Computed values

compound	space group	case	functional	remark	result
AuTi4Zn(110) surface	P4/mmm	4.2-Å-thick slab	PBEsol	-	surface energy 1.98 J/m2
C2InSSc4(11-20) surface	P-6m2	5.0-Å-thick slab	HISS	-	calculated band gap 0.00 eV
Nb2Si2Ti	P4/mbm	-	HSE06	-	density of states within about 0.2 eV of the Fermi level 0.202 states/eV per atom
MoTaW6	P4/mmm	Zr substitutional on Ta (Zr_Ta), substitution level 1/4	r²SCAN	-	density of states within about 0.4 eV of the Fermi level 0.388 states/eV per atom
CGe4	-	(11-20) film, ≈7-Å-thick layer, film plane {110} in the underlying cubic frame, outermost Ge exchanged for Si	PBEsol	-	mean distance to the nearest neighbour 2.126 Å; height between the outermost atoms 6.417 Å; distance from a replaced site to the nearest atom of the rest of the film 2.376 Å
Rh2MoO6	P42/mnm	(001) surface, 4.5 Å film	HSE06	doubtful	electron affinity 4.31 eV
VF3	Pm-3m	neutral V interstitial, 32-atom cell	r2SCAN+D3(BJ)	-	density of states within about 0.4 eV of the Fermi level 0.655 states/eV per atom; spin polarisation near the Fermi level 100 %; net spin moment of the cell 21 μB; largest spin moment on one atom 2.838 μB
Al3Cu3Ni	R3m	-	SevenNet-0 (machine-learned potential)	-	shear modulus (Hill average) 32.65 GPa; Young's modulus (Hill average) 89.07 GPa; elastic constant C11 140.3 GPa; elastic constant C12 82.58 GPa; elastic constant C13 83.43 GPa; elastic constant C33 222.2 GPa